SnPS3 (R-3), two-dimensional structure, 1-layer | r2SCAN+rVV10 | cleavage energy E_cl 0.23 J/m²
La2NiAl4Ge2 (I4/mmm), Y substituting for La, 1 in 8 | optB88-vdW (remark: doubtful: it includes the strain energy of another functional's geometry) | energy of substitution -0.04 eV
Y4Hf4Zn7Cd (I4/mmm), near configuration | HSE06 | density of states N(E) averaged over approximately E_F ± 0.4 eV 0.475 states/eV per atom
GaTaO4 (Pbcn) | r2SCAN | electron band mass 0.82 mₑ
MoAs2 (C2/m), substitutional calcium impurity at the molybdenum site, x_Ca = 16.7% | r2SCAN+SOC | density of states N(E) averaged over approximately E_F ± 0.4 eV 0.331 states/eV per atom
BaCa (R-3m), neutral barium-on-calcium antisite, calcium-rich, 32 atoms/cell | HSE06 (remark: doubtful: it includes the strain energy of another functional's geometry) | E_form -0.24 eV
TaNb7 (I4/mmm), neutral missing niobium atom (site 1 of 3), tantalum-rich, 32 atoms/cell | PET-MAD-S 1.6 (machine-learned potential) | E_form 2.80 eV
Sc5GeTe5 (C2/m), (100) surface, 12.1 Å film | LDA (remark: doubtful: it includes the strain energy of another functional's geometry) | E_surf 1.12 J/m²
Au8Ag3 (C2/m), (100) facet, 4.4 Å thick | r2SCAN | mean nearest-neighbor separation 2.789 Å | slab thickness between the outermost nuclei 3.522 Å | closest atom–atom distance 2.767 Å
TaCo2B4 (Immm), (010) facet, 7.8 Å thick | BEEF-vdW (remark: doubtful: it includes the strain energy of another functional's geometry) | E_surf 3.60 J/m²
TiPd5Si (P4/mmm), neutral palladium self-interstitial, 28-atom simulation cell | HSE06 | density of states N(E) averaged over approximately E_F ± 0.4 eV 0.209 states/eV per atom
Ti4VGa5 (P4/mmm), (101) surface, 8.1 Å film | PBEsol | net spin moment 0.11 μB/atom
MgSc3Ru2 (P4/mmm) | PBEsol | density of states N(E) averaged over approximately E_F ± 0.4 eV 0.555 states/eV per atom
IrGaGe2 (Cmcm) | BLYP (remark: doubtful: it includes the strain energy of another functional's geometry) | ΔH_f 0.00 eV per atom
Zr2AgS4 (I4_1/amd), substitutional hafnium impurity at the zirconium site, substitution level 1/8 | AM05 | density of states N(E) averaged over approximately E_F ± 0.4 eV 0.379 states/eV per atom
SrCo3Ge2 (P6/mmm), Pd substituting for Co, 1 in 18 | PBEsol | density of states N(E) averaged over approximately E_F ± 0.4 eV 0.891 states/eV per atom